DFT results

Task: estimate the PBE+U result for Gd₃WO₆Br₃ (No. 176).
Answer: lattice constant a 9.545 angstrom and lattice parameter c 5.482 angstrom

Q: What does DFT (PBE) give for Co₃Ir₂Si₁₀ (No. 166) (-2.4% (010) biaxial strain, out-of-plane dimension fixed)?
A: The DOS within ~0.4 eV of E_F is 0.308 states/eV per atom.

Q: What does GW (G₀W₀@PBE) give for LaTaO₄ (lanthanum orthotantalate) (No. 115)?
A: The calculated minimum direct energy gap is 3.813 eV.

Task: estimate the r2SCAN+rVV10 result for CdGeO2 (P4mm).
Answer: D_calc 6.559 g/cc, mean nearest-neighbour distance 2.067 angstrom, lattice constant a 3.679 angstrom, lattice parameter c 4.061 angstrom and average Ge-site bond length (4 nearest neighbors) 2.005 angstrom